Simulation summary

ScCl<sub>2</sub> + tBu⁺ fragmentation channel of gaseous Sc(tBu)Cl<sub>2</sub> under electron impact, with 2 e⁻ outgoing; PBE0-D3(BJ)//ωB97X-D3(BJ) (remark: not checked against measurements); thermochemical threshold energy at 0 K 9.36 eV